{"formula": "CdSb6S8I4", "sg": "P-1", "case": "neutral Sb vacancy (site 2 of 3), 38-atom cell, from the pure elements", "xc": "SevenNet-0 (machine-learned potential)", "formation energy [eV]": 1.45}